At the DD-PBE0 on HSE06 geometries level, a defect pair of a vacancy on the oxygen sublattice and a hydrogen interstitial defect in hexagonal La$_{2}$O$_{3}$ (space group P-3m1) (charge -3, spin 1, on the O site with 4 La at a mean 2.39 Å, about C3v symmetry, nucleus: La with 7 O at 2.36 to 2.87 Å and 1 H at 2.38 Å, 3.76 Å from the atom with the most spin) (remark: hardly checked against measurements for such a metal; not fully relaxed; the orbital term is left out, and may be large; the isotropic part lacks core polarization) shows a ¹³⁹La Fermi contact hyperfine coupling of -7.99 MHz and a lanthanum-139 axial hyperfine parameter b (with A∥ = a + 2b) of -0.35 MHz.